| formula | system | functional | remark | result |
|---|---|---|---|---|
| clean α-Al₂O₃(0001) | C atom (in C8H24N4Ta; bonded to 3 H and N; one of 8 alike) of reacted Ta(NMe2)5 (split into C8H24N4Ta (on Al and O) and C2H6N (on Al)), coverage 0.73 × 10¹⁴ cm⁻² | r2SCAN on r2SCAN+rVV10 geometries | other products may be lower | Bader charge of C (ground state) 0.33 e; Bader charge of C (with the core hole, counting its charge) -0.78 e; adsorbate's gain of Bader electrons with the core hole (which overstates the charge transfer) 0.13; range of the initial-state C 1s shifts over the like atoms (highest less lowest) 0.53 eV |
| a-HfO₂ (6.7 OH/nm²) | C atom (bonded to H, C and N; one of 2 alike) of intact adsorbed 1,3-dimethylimidazol-2-ylidene, coverage 0.84 × 10¹⁴ cm⁻² | r2SCAN on r2SCAN+rVV10 geometries | one small patch, and a learned potential made the glass | Bader charge of C (ground state) 0.36 e; Bader charge of C (with the core hole, counting its charge) -0.79 e; adsorbate's gain of Bader electrons with the core hole (which overstates the charge transfer) 0.12 |
| α-cristobalite SiO₂(101) surface with 4.9 single silanol groups per nm² | C atom (in C5H9N2, which has no bond to the surface; bonded to H, C and N; one of 2 alike) of reacted 1,3-dimethylimidazol-2-ylidene (turned into C5H9N2 (with H from the slab, with no bond to the surface)), coverage 0.61 × 10¹⁴ cm⁻² | r2SCAN on r2SCAN+rVV10 geometries | other products may be lower | Bader charge of C (ground state) 0.49 e; Bader charge of C (with the core hole, counting its charge) -0.78 e; adsorbate's gain of Bader electrons with the core hole (which overstates the charge transfer) 0.09 |
| bare Ru(0001) | C atom (in C9H15Pt; bonded to H, 2 C and Pt, and to Ru of the surface; C-C 1.46 to 1.48 Å, C-Pt 2.42 Å, C-surface Ru 2.24 Å; one of 2 alike) of the adsorbed product of the step Pt(MeCp)Me3 → C9H15Pt* + H* (Pt(MeCp)Me3 dissociates at a C-H bond of the ring's methyl), coverage 0.99 per nm² | r2SCAN on r2SCAN+rVV10 geometries | the product may have lower forms | Bader charge of C (ground state) -0.24 e; Bader charge of C (with the core hole, counting its charge) -1.22 e; adsorbate's gain of Bader electrons with the core hole (which overstates the charge transfer) 0.78 |
| Mo(110) (clean surface) | C atom (in C3H7Si; bonded to 2 H, C and Si) of reacted Si(nPr)Cl3 (split into C3H7Si (on Mo) and 3 × Cl (on Mo)), coverage 0.89 × 10¹⁴ cm⁻² | r2SCAN on r2SCAN+rVV10 geometries | other products may be lower | Bader charge of C (ground state) -0.72 e; Bader charge of C (with the core hole, counting its charge) -1.34 e; adsorbate's gain of Bader electrons with the core hole (which overstates the charge transfer) 0.85 |
| Si(100)-(2×1):H with H–Si–Si–H dimers | C atom (in C5H3F6O2; bonded to 2 C and O) of reacted hexafluoroacetylacetone (enol) (turned into C5H3F6O2 (with H from the slab, on Si)), coverage 0.85 × 10¹⁴ cm⁻² | r2SCAN on r2SCAN+rVV10 geometries | other products may be lower | Bader charge of C (ground state) 0.44 e; Bader charge of C (with the core hole, counting its charge) -0.53 e; adsorbate's gain of Bader electrons with the core hole (which overstates the charge transfer) 0.10 |
| (111) surface of TiN with a full oxygen overlayer where the next nitrogen layer would lie and hydrogen on every third oxygen atom | C atom (bonded to 3 H and C; one of 3 alike) of intact adsorbed AlEt3, coverage 1.08 × 10¹⁴ cm⁻² | r2SCAN on r2SCAN+rVV10 geometries | an idealized termination; the hole is probably overscreened in this small cell | Bader charge of C (with the core hole, counting its charge) -1.08 e; adsorbate's gain of Bader electrons with the core hole (which overstates the charge transfer) 0.18 |
| Co(0001) (clean surface) | C atom (in CH3; bonded to 3 H, and to 3 Co of the surface; one of 2 alike) of reacted Pt(MeCp)Me3 (split into C7H10Pt (on Co) and 2 × CH3 (on Co)), coverage 1.19 × 10¹⁴ cm⁻² | r2SCAN on r2SCAN+rVV10 geometries | other products may be lower | Bader charge of C (ground state) -0.50 e; Bader charge of C (with the core hole, counting its charge) -1.24 e; adsorbate's gain of Bader electrons with the core hole (which overstates the charge transfer) 0.78; range of the initial-state C 1s shifts over the like atoms (highest less lowest) 0.26 eV |